Q: What does HSE06 give for neutral Ti_Ta in Ti2TaAg3Al6 intermetallic (I4mm, No. 107) (48-atom cell, from the pure elements) (remark: doubtful: it includes the strain energy of another functional's geometry)?
A: The defect formation energy is -0.19 eV.

Task: estimate the HISS result for the (001) face of Ti6Ru5Ir intermetallic (Immm, No. 71) (6.5 Å film).
Answer: density of states within about 0.2 eV of the Fermi level 0.533 states/eV per atom

Q: What does PBEsol give for magnesium aluminum selenide (MgAl2Se4) (I-42m, No. 121)?
A: The mean electron mass is 0.18 electron masses.

Task: estimate the GW (G₀W₀@r2SCAN) result for a sheet of RhTeBr (P3m1, No. 156) (2 layers).
Answer: theoretical band gap 1.60 eV

Task: estimate the PET-MAD-S 1.6 (machine-learned potential) result for neutral V_Si (next to 1 Ge, 1 Nb, 4 Si and 4 W) in WNbGe2Si2 (P4mm, No. 99) (24-atom cell, from the pure elements).
Answer: defect formation energy 2.41 eV

Q: What does r2SCAN give for V6Fe7 intermetallic (R-3m, No. 166) (remark: doubtful)?
A: The lattice constant a is 4.674 Å, the lattice constant c is 25.26 Å, the density is 7.260 g/cm³, the mean distance to the nearest neighbour is 2.412 Å and the shortest distance between two atoms is 2.272 Å.

Task: estimate the PBEsol result for the (110) face of Nb5Pd4Au intermetallic (P4/mmm, No. 123) (5.9 Å film).
Answer: surface energy 2.30 J/m²

Task: estimate the PBEsol result for neutral V_As (site 2 of 3) in barium gold copper arsenide (Ba2AuCu3As4) (P-4m2, No. 115) (40-atom cell).
Answer: density of states within about 0.4 eV of the Fermi level 0.358 states/eV per atom

Task: estimate the HSE12s result for the (110) face of V2Mo13 intermetallic (P-1, No. 2) (8.3 Å film).
Answer: theoretical band gap 0.00 eV

Task: estimate the AM05 result for Bi2GaZr3Ta2Hf (Amm2, No. 38).
Answer: volume 20.9 Å³ per atom

Q: What does rev-vdW-DF2 give for a sheet of 2H-WS2 (P63/mmc) (4 layers)?
A: The mean electron mass is 0.57 electron masses.

Q: What does SCAN+rVV10 give for TiFe2Rh intermetallic (F-43m, No. 216)?
A: The theoretical band gap is 0.00 eV.

Q: What does LDA give for the (100) face of hafnium ruthenium platinum silicide (HfRuPtSi2) (I-4m2, No. 119) (7.9 Å film)?
A: The density of states within about 0.2 eV of the Fermi level is 0.632 states/eV per atom.

Q: What does HSE06 give for F_Si (site 2 of 3) in orthorhombic BaSi2 (1 in 16)?
A: The lattice constant a is 9.154 Å, the lattice constant b is 6.729 Å, the lattice constant c is 11.43 Å, the mean distance from the doped site to its 3 nearest neighbours is 2.574 Å and the change in volume per atom is 0.437 %.

Task: estimate the r2SCAN result for Hf5TiN6 (R32).
Answer: density of states within about 0.4 eV of the Fermi level 0.269 states/eV per atom

Task: estimate the r2SCAN result for the (101) face of Fe5Pt3Pd2 intermetallic (P4/mmm, No. 123) (10.6 Å film).
Answer: theoretical band gap 0.00 eV

Task: estimate the HSE06 result for CoGe2 (C2/m).
Answer: density of states within about 0.2 eV of the Fermi level 0.342 states/eV per atom

Q: What does LDA give for neutral Li_i in Zr3Ge3N8 (Imm2, No. 44) (28-atom cell, from the pure elements) (remark: doubtful: it includes the strain energy of another functional's geometry)?
A: The defect formation energy is -1.10 eV.

Task: estimate the sX-LDA result for barium tin oxide (BaSn2O3) (Pca2_1, No. 29).
Answer: theoretical widest gap near the Fermi level 1.661 eV and theoretical gap between filled and empty levels 1.661 eV

Task: estimate the PBEsol result for a neutral Ca interstitial in Ca2Ag5Zn2 (P4/mmm) (36-atom cell).
Answer: density of states within about 0.4 eV of the Fermi level 0.395 states/eV per atom

Task: estimate the LDA result for Y3ZnAl2 intermetallic (P-3m1, No. 164) (remark: doubtful: it includes the strain energy of another functional's geometry).
Answer: energy of formation -0.41 eV per atom

Q: What does LDA give for neutral V_In (site 3 of 4) in In6N5As (Cm, No. 8) (36-atom cell, from the pure elements) (remark: doubtful: it includes the strain energy of another functional's geometry)?
A: The defect formation energy is 2.48 eV.

Q: What does HSE12s give for a (001) film of La3Ag2Al4 (about 8 Å thick (on the ordered crystal's own axes), with Mg for the outermost Al)?
A: The work function is 3.28 eV.

Q: What does HSE06 give for sodium molybdenum indium fluoride (NaMoIn2F6) (P4/mmm, No. 123)?
A: The theoretical band gap is 2.35 eV.